Compound & System & Functional & Remark & Mean I-Ni ICOHP for added iodine bonded to 2 Ni [eV] & ⟨ICOBI⟩(I–Ni), added I, CN_Ni = 2 \\
\hline
bare NiAl(110) following iodine adsorption, 1.1 × 10¹⁴ cm⁻² I added & 0.92 nm² cell & r²SCAN+rVV10 & from a provisional projection & -1.01 & 0.19 \\